amorphous indium gallium zinc oxide with an atomic ratio of In:Ga:Zn = 1:3:2, O atom (bonded to 1 Ga and 2 Zn; 3.55 Å from the defect) at interstitial H (charge -1; as a hydroxyl; nearest metals Ga at 2.4 Å, Ga at 2.5 Å, Ga at 2.5 Å, Ga at 2.7 Å and In at 3.3 Å) by LAK on r2SCAN geometries (remark: such values missed their lab check; a learned potential made the glass; it may ionize in a larger cell; metals trap two of the electrons, and in HSE06 such forms are almost never as stable as charge +1) → oxygen-17 quadrupolar coupling C_Q 4.87 MHz
perovskite-phase SrTiO3 with Hf occupying 1 of the Ti sites in 4 formula units, (001) film clamped to the lattice of LaNiO3, space group P4, pseudocubic axes a ≤ b by DFT-PBEsol (remark: the same calculation in PBEsol on the r2SCAN+rVV10 structure missed its lab check; for one orientation of the dopants) → electronic dielectric constant along a 5.67, b-axis optical permittivity 5.67, ε^∞_cc 5.25
CH3CO(a) → CH3C(a) + O(a) on the W(110) facet by harmonic transition-state theory on RPBE//rev-vdW-DF2 → log10 k_f(200 °C) in s⁻¹ 11.9, log10 k_f(300 °C) in s⁻¹ 12.2, log10 k_f(400 °C) in s⁻¹ 12.3, log10 of the reverse rate coefficient in s⁻¹ per surface site at 300 °C, for unit coverages of the reacting species -4.8
free-standing ZrO2 slab (parent phase: tetragonal P42/nmc, orientation: (101), cation layers: 6), indexed on a 3.6 × 3.6 × 5.2 Å cell, bare, doped with 2 Y for Zr and 1 O vacancy per 45 Å² cell, dopants in the outermost cation layer by LDA on r2SCAN+rVV10 geometries (remark: the same calculation in r2SCAN+rVV10 missed its lab check; the doped film is only metastable with the dopants in the middle) → yttrium segregation energy with respect to the slab center (negative values favor segregation) -0.462 eV per Y
Re on Mo's site in free-standing monolayer MoS2 (2H) under 2% biaxial compression by r2SCAN+rVV10 (remark: not checked against measurements) → E^f[D^0] with hcp Re and bcc Mo as reservoirs 2.00 eV
Tl_i in a-SiCN:H ([H] = 39 at.%), charge +1, Fermi level at mid-gap, mean over cells' lowest sites by HSE06 on r2SCAN geometries (remark: not checked against measurements; the glass is a bond-switching model; the glass settled further in some cells) → solution energy relative to an isolated Tl atom -0.84 eV
monoclinic hafnia, Mo-for-Hf substitution, net spin 1 μB at charge -3 and 0 μB at charge -4, in a metastable form at charge -3 by DFT (r2SCAN) (remark: one charge is never the lowest (negative U); one charge would lose its carrier to a band; this method missed its lab check) → (−3/−4) transition level above the valence band 4.74 eV, (−3/−4) transition level below the conduction band -0.15 eV
L12 scandium trialuminide, Zn-for-Sc substitution by DFT-PBEsol (remark: not checked against measurements) → relaxation volume 0.0 Å3, formation energy sensitivity to equibiaxial tensile strain in the (001) plane, ∂E_form/∂ε 0 meV/%, strain derivative of the defect formation energy under uniaxial tension along [100] 0 meV/%
hexafluoroacetylacetone (enol) adsorbed on hydroxylated monoclinic ZrO2(-111), with 4.5 bridging OH per nm², coverage 0.75 per nm², intact by ωB97M-V//r2SCAN+rVV10 (remark: not checked against measurements; at best metastable, as a reacted form is lower in r2SCAN+rVV10; a bond of the surface opens) → adsorption energy (negative if bound) -1.84 eV
InGaZnO4 in P2/m, Zn on In's site, Ga and Zn ordered in rows, charge -1, on the In site with 6 O at 2.15 to 2.21 Å, atom: O with 1 Ga at 1.91 Å, 2 In at 2.18 to 2.20 Å and 1 Zn at 2.22 Å, 2.2 Å from the defect by PBEsol ΔSCF on r2SCAN geometries (remark: such values missed their lab check) → O 1s XPS chemical shift vs. the equivalent site in the defect-free crystal -0.56 eV, O 1s core-level binding energy shift relative to the average over O sites in the perfect crystal -0.68 eV
single Cd atom on freestanding 1T-PtSe2 monolayer with one Se vacancy in the top Se layer, where it lands from below by r2SCAN+rVV10 → Bader charge on the Cd atom 0.38 e, site-projected moment of Cd (Hirshfeld scheme) 0.00 Bohr magnetons, total magnetic moment 0 Bohr magnetons, nearest-neighbor Cd–Se distance 2.90 angstrom
CH3CHC adsorbed on Si-terminated TaSi2(10-12) by rev-vdW-DF2 → adsorbate net charge from Bader charge analysis -1.42 e, work function change upon adsorption at one adsorbate per 1.53 nm² -0.29 eV, top harmonic vibrational frequency of the adsorbed species 3017 cm^-1
amorphous indium gallium zinc oxide with an atomic ratio of In:Ga:Zn = 1:1:4, O atom (bonded to 3 Zn; 3.48 Å from the defect) at an O vacancy (charge 0; the missing O was bonded to 4 Zn; nearest metals Zn at 1.7 Å, Zn at 1.9 Å, Zn at 1.9 Å, Zn at 3.0 Å and In at 3.4 Å) by HSE06 on r2SCAN geometries (remark: such values missed their lab check; a learned potential made the glass) → oxygen-17 quadrupolar coupling C_Q 2.54 MHz
gaseous TiCl(NH2)3, name: triamidochlorotitanium by ωB97X-D3(BJ) → zero-point vibrational energy 2.092 eV
one Ag adatom at the triangular-microfaceted B step of the Cu(111) surface by RPBE → step-foot site energy referenced to the terrace -0.362 eV
gas-phase reaction Si(CH3)2(N(CH3)2)2 + cyclo[CH2SiH2CH2SiH2] → Si(CH3)2(N(CH3)2)(CH2SiH2CH2SiH2N(CH3)2), second reactant: a molecular model of a carbosilane ring of two Si; surface modeled: a low-k organosilicate by ωB97X-D3(BJ) → length of the first reactant's silicon–nitrogen bond undergoing reaction 1.73 angstrom, MBO(Si–N) for the reacting bond in the first reactant 1.09, first reactant's Hirshfeld charge on silicon 0.43 e, second reactant's reacting Si–C bond length 1.89 angstrom, Si–C Mayer bond order in the second reactant (reacting bond) 1.03, partial atomic charge (Hirshfeld) on the reacting silicon of the second reactant 0.34 e